First-principles data

At the r2SCAN+D4 level, trigonal Ca2MgTe3 (space group P-3m1) (remark: without LO-TO splitting) shows a top optical phonon of 248 cm⁻¹.

According to DFT (PBEsol), monoclinic Pb3S2Se (space group C2/c) (under biaxial strain of -0.8% in the (001) plane) (remark: without LO-TO splitting) has a top optical phonon of 211 cm⁻¹.

At the HSE06+D3(BJ) level, triclinic I8BrCl3 (space group P1) (under biaxial strain of -2.25% in the (100) plane) shows a calculated smallest direct gap of 2.394 eV, an energy relative to the unstrained cell of 2.353 meV/atom and a mean in-plane stress, positive in tension of -0.466 GPa.

At the BEEF-vdW level, orthorhombic La2RuP (space group Amm2) shows a volume of 24.2 Å³ per atom.

According to DFT (PBEsol), trigonal Nb5MoC3N3 (space group P3m1) has a bulk modulus of 333 GPa.

At the optB86b-vdW level, TaW2Mo (space group Pm) shows a density of states within about 0.2 eV of the Fermi level of 0.388 states/eV per atom and a mean Fermi velocity of 7.576 10⁵ m/s.

According to PET-OMat-S (machine-learned potential), L12 Pt3Ag (space group Pm-3m) (+0.8% uniaxial strain along [001]) has a lowest optical phonon at the zone centre (negative if imaginary) of 108.7 cm⁻¹.

According to DFT-LDA, rhombohedral Cu5Ge (space group R32) has a volume of 11.5 Å³ per atom.